Computed values

| formula | symmetry | method | remark | result |
|---|---|---|---|---|
| La6CrSn2S14 | P1 | r2SCAN meta-GGA | - | nearest-neighbour Sn–S distance 2.35 angstrom; nearest-neighbour Cr–S distance 2.50 angstrom; nearest-neighbour La–S distance 2.81 angstrom |
| double perovskite BiCl$_6$Cs$_2$Cu | - | r²SCAN+rVV10 | - | m*$_{DOS}$ (electrons) 1.0 m_0; effective DOS N$_c$ (T = 300 K) 2.6e+19 cm⁻³; E$_{CB2}$ − E$_{CB1}$ 1.76 eV; effective mass (holes) 0.58 m_0; m*$_{DOS}$,h 1.6 m_0; effective density of states in the valence band at 300 K 5.1e+19 cm⁻³ |
| Ba$_2$Ga$_4$Pt$_3$Rh | #115 | r2SCAN meta-GGA | - | avg. Bader vol. (Ba) 23.8 Å^3; avg. Bader vol. (Rh) 20.9 Å^3; avg. Bader vol. (Pt) 25.9 Å^3; avg. Bader vol. (Ga) 15.2 Å^3 |
| Ga$_3$Ti$_{12}$Zn | #123 | r2SCAN meta-GGA | - | enthalpy of formation -0.28 eV/atom |
| TmBi2O4Br | P4/mmm | r2SCAN meta-GGA | 4f levels left out | band gap pressure coefficient -35.2 meV/GPa; calculated band gap volume deformation potential 2.42 eV; calculated dE_g^dir/d ln V 1.57 eV; bulk modulus 68.7 GPa |
| CuPaS$_3$Tl | #63 | r2SCAN meta-GGA | - | enthalpy of formation -1.22 eV/atom |
| AgCuHf | #129 | r2SCAN meta-GGA | - | ω$_p$ 3.63 eV; RMS Fermi velocity 5.14 ×10⁵ m/s; ρ·λ 19.9 ×10⁻¹⁶ Ω m²; smallest principal plasma frequency 2.96 eV; maximum plasma energy ħω_p 3.92 eV; ρλ along the most favorable axis 17.2 ×10⁻¹⁶ Ω m² |
| monoclinic In1 Mn1 Se4 Sn2 | P2/m | r²SCAN+rVV10 | - | net magnetic moment μ 0.00 μ_B/atom |